Computed values

Formula; Symmetry; Case; Functional; Remark; Result
zirconium carbide; Fm3̄m; Pdᵢ defect; RPBE on r²SCAN geometries; "not checked against measurements; it pushes an atom of C off its site"; heat of solution of Pd from bulk palladium 5.67 eV
a Ga vacancy near the interface of HfO2 on GaAs(110); -; 3.3 Å into the GaAs from interface 2, the lower (110) face of GaAs against HfO2, at a site bonded to 4 As, Fermi level at the VBM of GaAs, against α-Ga; r2SCAN; "one site in one model; the defect moves or rebonds away from this site; not converged with the cell's size; not checked against measurements"; ΔHf (q = +3) 3.36 eV
Ga-Zn-O in the amorphous phase (Ga:Zn at. ratio 1:2); -; "Zn atom (neighbours O at 1.89, 1.91 and 1.92 Å; nearest metal Zn at 2.82 Å; 2.14 Å from the defect) at an O vacancy holding one H (charge 0; as H on metal; the missing O was bonded to 1 Ga and 3 Zn; nearest metals Zn at 1.7 Å, Zn at 2.0 Å, Zn at 2.1 Å, Ga at 2.2 Å and Zn at 3.3 Å)"; r2SCAN; "a learned potential made the glass; this form is never the stable one in HSE06"; "atomic s spin population ρs in the PAW sphere 0.015 electrons; atomic p spin population (PAW sphere) 0.027 electrons; net spin of d character in the atom's projector augmented-wave sphere 0.019 electrons"
Si–Si bond cleavage in Si(SiH₃)₃-SiH₃ (a cluster model of silicon) via acid hydrolysis with aqueous H₃O⁺; -; microsolvated by 3 additional H2O, c(etchant) = 1 mol/L, dissociative path; r²SCAN-D4/SMD//B3LYP-D4; "this method missed its lab check; probably too high, as the hydronium must stay beside the bond"; "ΔGRC relative to isolated reactants (T = 25 °C) 36.8 kJ mol⁻¹; Gibbs energy of the first transition state relative to the separated reactants (Si-Si breaks and 2 H transfers, 25 °C) 202.2 kJ/mol; free energy of the bond-cleaved intermediate (no replacement group bound) with respect to the isolated reactants at 25 °C 180.7 kJ mol⁻¹; free energy of the Si–O bond-forming/H-transfer transition state TS2 at 25 °C relative to the reactants at infinite separation 190.6 kJ mol⁻¹; G(product complex) − G(separated reactants) at 25 °C 14.3 kJ mol⁻¹"
the reaction SiHCl3* → SiHCl2* + Cl* on Si-terminated NiSi2(111) precovered with 15.6 Si per nm²; -; 1.15 nm² cell; harmonic transition-state theory on RPBE//rev-vdW-DF2; "the saddle is mainly another motion than the bond's breaking; the reactant is unbound in this method, so this means little"; "log10(kf/s⁻¹) at 200 °C 3.3; log10(kf/s⁻¹) at 300 °C 4.9; log10(kf/s⁻¹) at 400 °C 6.0"
clean (110)-oriented InP surface; -; "surface P atom (bonded to 3 In, and to Si of the adsorbate; 0.4 Å below the adsorbate-free surface's top heavy atom) beside reacted Si2Cl6 (split into Cl5Si2 (on P) and Cl (on In)), surface coverage 0.68 nm⁻²"; PBEsol ΔSCF on r²SCAN+rVV10 geometries; "its lab check passed, but had no case like this; other products may be lower"; "P 2p3/2 BE (vs. E_vac of the adsorbate-free surface, one-point calibration to experiment) 134.03 eV; P 2p3/2 binding energy shift relative to the substrate peak 0.52 eV"
Ga-Zn-O in the amorphous phase (Ga:Zn at. ratio 1:1); -; "O vacancy holding one H (charge 0; as H on metal; the missing O was bonded to 1 Ga and 3 Zn; nearest metals Zn at 1.7 Å, Zn at 2.0 Å, Ga at 2.2 Å, Zn at 2.7 Å and Zn at 3.0 Å)"; LAK on r²SCAN geometries; "not checked against measurements; a learned potential made the glass; it may ionize in a larger cell; this form is never the stable one in HSE06"; "square root of the second central moment of the full EPR spectrum due to In, Ga and H hyperfine interactions 5.4 mT; standard deviation of the complete electron paramagnetic resonance line shape from hyperfine coupling to all indium, gallium and hydrogen nuclei but the single largest contributor 4.3 mT; spin participation number divided by the number of atoms in the cell (N ≈ 160) 0.051"
the reaction Ru(tmm)(CO)3* + O* → Ru(CH2C(CH)CH2)(CO)3* + OH* on Ru(10-15) precovered with 8.9 O per nm²; -; 1.69 nm² cell, tmm: trimethylenemethane; optB88-vdW//rev-vdW-DF2; "the same calculation in rev-vdW-DF2 missed its lab check on clean surfaces' barriers; the layer rearranges into a higher form than its reference, and a lower one may exist; an adsorbed state may be short-lived; the layer rearranges into a lower form than its reference; the layer has a lower arrangement that the search missed; the barrier may be far too high, as the path may not begin at the reactant's lowest pose; the search may have missed a lower arrangement of the layer"; activation barrier with respect to the separately adsorbed reactants 1.71 eV